Computed values

Formula, Symmetry, System, Method, Result, experimental value
cubic Ni3AuO, #221, "substitutional Ga on the Au site (Ga_Au), 1 of 7 replaced", DFT-PBEsol, density of states within about 0.4 eV of the Fermi level 1.132 states/eV per atom, -
orthorhombic tin dioxide (SnO2), #62, "(001) surface, film 11.3 angstroms in thickness", DFT-HSE06, electron affinity 6.20 eV, SnO2 (P42/mnm): electron affinity 4.8 eV